Calculated properties

compound & symmetry & case & functional & remark & result \\
\hline
gas-phase ion-pair formation e⁻ + Co(CO)2(NO)(NCMe) → Co(CO)2(NCMe)⁺ + NO⁻ + e⁻ & - & NCMe: acetonitrile & PBE0-D3(BJ)//ωB97X-D3(BJ) & not checked against measurements & thermodynamic threshold (T = 0 K) 7.40 eV \\
originally adsorbate-free amorphous InGaZnO$_{4}$ following an uptake of 12.0 HBr per nm² & - & lateral cell area of 1.16 nm² & r²SCAN+rVV10 & a rebuilt layer, which a real surface needn't reach; one patch of a glass that a learned potential made & average Bader charge before modification on lifted surface Zn bonded to 4 added Br 1.28 e; post-modification mean Bader charge, lifted surface Zn bonded to 4 added Br 1.02 e \\
the reaction RuOF* → RuO* + F* on Ru(0001) & - & - & r²SCAN+rVV10//rev-vdW-DF2 & the same calculation in rev-vdW-DF2 missed its lab check & activation energy from the adsorbed reactant 0.77 eV \\
amorphous Ga-Zn oxide (Ga:Zn = 5:1) & - & O atom (bonded to 2 Ga and 2 Zn; 3.36 Å from the defect) at an O vacancy (charge 0; the missing O was bonded to 3 Ga; nearest metals Ga at 1.5 Å, Ga at 1.9 Å, Ga at 2.5 Å, Ga at 3.1 Å and Ga at 3.5 Å) & r2SCAN meta-GGA & such values missed their lab check; a learned potential made the glass & ¹⁷O quadrupole coupling constant (C_Q) -3.75 MHz; asymmetry parameter η of the electric field gradient tensor 0.51 \\
beryllium-doped GaAs (F-43m) with a dopant concentration of 3.4×10²⁰ atoms/cm³ (1.56% of the gallium replaced) & - & periodically doped with neutral impurities, r2SCAN cell parameters from before doping, excluding SOC & r2SCAN meta-GGA & not checked against measurements & Ω$_{cell}$ × rms hole–dopant matrix element M$_{kk}$′ for k and k′ 0.48 Å⁻¹ apart at 0.20 eV from the band edge 22 eV Å³ \\
isolated system of one neutral magnesium atom and one neutral cesium atom & - & lowest-energy spin-unrestricted solution found & scalar-relativistic PBE0 & unlike r2SCAN's & net unpaired electron count at an internuclear distance of 0.9 Å 1 \\
Mg_In-H complex near the a-Al$_{2}$O$_{3}$/a-In$_{3}$GaZn$_{2}$O$_{8}$ interface & - & a-In$_{3}$GaZn$_{2}$O$_{8}$ side of interface 1, d = 2.4 Å & r2SCAN meta-GGA & one site in one model; not checked against measurements & energy gain on capture of a free H atom (positive if bound) without change of the charge state 0 5.04 eV; binding energy of H relative to a free H atom (positive if bound), Fermi level at midgap of amorphous In$_{3}$GaZn$_{2}$O$_{8}$ 4.74 eV; binding energy of H relative to a free H atom (positive if bound), Fermi level at the CBM of amorphous In$_{3}$GaZn$_{2}$O$_{8}$ 4.15 eV \\
bare Pnma-NiSi(010) (shortest cell edge along b) & - & Si atom (bonded to 2 H and 2 N, and to 2 Ni of the surface) of intact adsorbed SiH2(NMe2)2, adsorbed at an areal density of 0.89/nm² & RPBE ΔSCF on r²SCAN+rVV10 geometries & not checked against measurements; the thin slab distorts; the surface is metastable, as it has a lower form & core-level Si 2p3/2 binding-energy shift (relative to Si bonded to 2 H and 2 N in gaseous SiH2(NMe2)2, after adding the adsorbate-free surface's work function) -0.61 eV \\
clean Cu(111) & - & O atom (in MoO2; bonded to Mo, and to Cu of the surface) of the adsorbed product of the step MoO2Cl* → MoO2* + Cl* (earlier: MoO2Cl2 dissociates at its bond to Cl), adsorbed at an areal density of 1.14/nm² & r²SCAN ΔSCF on r²SCAN+rVV10 geometries & not checked against measurements; the product may have lower forms & O 1s CLS vs. Mo-bonded O in gas-phase MoO$_{2}$Cl$_{2}$ (WF of the adsorbate-free surface added) -4.09 eV; ΔBE_initial(O 1s) vs. O bonded to Mo in MoO$_{2}$Cl$_{2}$(g), with Φ of the adsorbate-free surface added -1.12 eV; final-state effect on the O 1s core-electron binding energy shift from O bonded to Mo in gaseous MoO$_{2}$Cl$_{2}$, with energy scales aligned by adding the adsorbate-free surface's work function -2.97 eV \\
near-interface W_In after H addition in a stack of amorphous Al$_{2}$O$_{3}$ on (001)-oriented bixbyite In$_{2}$O$_{3}$ & - & 0.9 Å from interface 1, on the bixbyite In$_{2}$O$_{3}$ side & TASK & one site in one model; shallow levels aren't counted; the passivant doesn't stay bonded at the defect; its depth differs with its charge & charge state of lowest formation energy with E$_{F}$ at the VBM of In$_{2}$O$_{3}$ in the bixbyite structure 4 e; stable charge state with the Fermi level at the conduction band minimum of bixbyite In$_{2}$O$_{3}$ 1 e \\
amorphous In-Ga-Zn-O (In:Ga:Zn = 4:2:3) & - & O atom (bonded to 1 In, 1 Ga and 1 Zn at 1.88 to 2.11 Å), quenched structure 3, no defects & r²SCAN with semicore states & such values missed their lab check; a learned potential made the glass; the sign means little, as η is near 1 & ¹⁷O quadrupole coupling constant (C_Q) 4.07 MHz \\
wurtzite AlN & P63mc & C on N's site next to a vacancy of N, charge +3, spin 1/2, about Cs symmetry, nucleus: Al with 3 N at 1.88 to 1.89 Å and 1 C at 1.93 Å, 1.93 Å from the atom with the most spin & PBEsol on HSE06 geometries & - & quadrupole coupling constant C$_{Q}$(²⁷Al) -3.89 MHz; atomic spin population (Voronoi partitioning) 0.005 electrons \\
[PtCl3(OH)3]²⁻(aq) & - & octahedral, S = 0 & ωB97M-V/SMD//B3LYP-D4 with no outer waters & - & E$_{HOMO}$ -9.406 eV; LUMO level (possibly a diffuse orbital) 0.199 eV; continuum solvation energy -782.0 kJ/mol; total dipole moment (COM origin) 3.44 D \\
gas-phase reaction [Sc(NEtMe)3]2 → 2 Sc(NEtMe)3 & - & - & a collision-limit estimate on ωB97M-V//PBE0-D3(BJ) & not checked against measurements & log10 of an upper bound on the high-pressure rate constant in s⁻¹ at 200 °C -6.9; log10 of an upper bound on the high-pressure rate constant in s⁻¹ at 300 °C -2.0; log10 of an upper bound on the high-pressure rate constant in s⁻¹ at 400 °C 1.4 \\
Si(100) (2×1) reconstructed surface with every dimer atom capped by one H & - & tricarbonyl(trimethylenemethane)ruthenium adsorbed, 1.18 nm² periodic slab, gas held at 10 Pa & transition-state theory on rev-vdW-DF2//r²SCAN+rVV10 & not checked against measurements & log10 of the equilibrium fractional coverage by the intact molecule at 250 °C, ignoring reactions -10.5 \\
CH$_{3}$CH$_{2}$CH$_{2}$ adsorbate on Mo(321) & - & - & rev-vdW-DF2 & this method missed its lab check & formation energy referenced to gas-phase CH$_{4}$ and H$_{2}$ 0.70 eV \\
AlCu & C2/m, No. 12 & Ni substitutional on Al (Ni$_{\mathrm{Al}}$), Al site, Wyckoff position 4i, nearest neighbor Cu at 2.43 Å, β = 125° & PBEsol + defect scattering theory & not checked against measurements & average residual resistivity per at.% over crystal directions, dilute limit 6.73 μΩ cm per at.% \\
the reaction Mo((CH3)3CN)2(N(CH3)2)(NH)* → Mo((CH3)3CN)2(HN(CH3)2)N* on Mo/N-terminated β-Mo2N(001) & - & - & rev-vdW-DF2 & a much lower path may exist & N–H distance in the transition state, breaking bond 1.18 Å; N···H distance in the TS geometry (bond making) 1.44 Å; modulus of the imaginary harmonic frequency of the transition structure on a rigid slab 1010 1/cm; net Bader charge on the adsorbate in the activated complex -1.34 e; ZPE correction to the forward barrier -0.10 eV \\
amorphous In-Ga-Zn-O (In:Ga:Zn = 1:3:6) & - & O atom (bonded to 4 Zn; 3.68 Å from the defect) at an O vacancy (charge 0; the missing O was bonded to 1 Ga and 3 Zn; nearest metals Ga at 1.6 Å, Zn at 1.6 Å, Zn at 1.9 Å, Zn at 2.5 Å and Zn at 3.3 Å) & r2SCAN meta-GGA & such values missed their lab check; a learned potential made the glass & ¹⁷O quadrupole coupling constant (C_Q) 2.31 MHz; asymmetry parameter η of the electric field gradient tensor 0.85 \\
rutile TiO$_{2}$ codoped with 1 Ta_Ti and 1 N_O per 16 f.u. & - & lowest in energy of the arrangements tried, relaxed to σ$_{ij}$ = 0, Cm space group, indexed on the ideal rutile cell with a ≤ b & DFT (PBEsol) & not checked against measurements; functionals disagree on how polar it is; undoped rutile TiO2 comes out much too soft; includes local shifts around the defects & average polar shift of Ti in the a direction 0.025 Å; mean polar off-centring of titanium along the b axis 0.025 Å; mean Ti polar displacement ⟨u$_{c}$⟩ 0.004 Å \\
α-quartz silicon dioxide & - & interstitial Na atom (Na$_{\mathrm{i}}$), spin magnetic moments of 0 and 1 μB in charge states +1 and 0, respectively & DD-r²SCAN & one charge is never the lowest (negative U); one vibration describes it poorly; from an extrapolated curve; such values missed their lab check & S (q = 0, from the q = +1 geometry) 110 \\
CH$_{2}$CO* on the Ni-terminated δ-Ni$_{2}$Si(100) surface (axes b < a < c) & - & - & rev-vdW-DF2 & - & ΔZPVE on adsorption 0.06 eV; total net Bader charge summed over the adsorbate atoms -0.27 e; ΔΦ upon adsorption (1 adsorbate per 1.05 nm²) -0.27 eV; highest adsorbate normal-mode frequency (harmonic approximation) 3098 1/cm \\
solid phase of Ta$_{2}$Cl$_{10}$ & - & crystal of discrete molecules packed in C2/m, 3 f.u. in the primitive cell & rev-vdW-DF2 & this method missed its lab check on differences between like compounds; melting and decomposition are ignored; this functional's sublimation energies depend on the pseudopotentials & log₁₀[p$_{vap}$(25 °C)/Pa] 0.2; log₁₀[p$_{vap}$(75 °C)/Pa] 2.3; log₁₀[p$_{vap}$(125 °C)/Pa] 3.8; subl. temp. (VP = 1 mmHg) 344 K \\
alpha-gallium(III) nitride & - & Mn substitutional on Ga (Mn$_{\mathrm{Ga}}$), charge state -1, 5 unpaired electrons, free-carrier scattering neglected, defect concentration 1 × 10²⁰ cm⁻³, T = 300 K, RTA & r²SCAN + T-matrix and Boltzmann transport & this method missed its lab check on dopants that give free carriers; the defect's scattering is probably a little low; leaves out scattering by the defect's spin or reorientation & frequency below which phonons carry 50% of the heat 2.6 THz; phonon MFP at 50% thermal conductivity accumulation 550 nm \\